According to r²SCAN+rVV10, Hf5S6Se2Te2 (Cm) (+2% uniaxial strain along [100], other dimensions held) (remark: doubtful: so small a gap may close between the k-points) has a theoretical band gap of 0.02 eV.